When Ca<sub>2</sub>Cu<sub>2</sub>Ga [C2/c] is calculated with PET-MAD-S 1.6 (machine-learned potential), the lowest zone-center optical phonon frequency (negative if imaginary) is 78.33 cm⁻¹.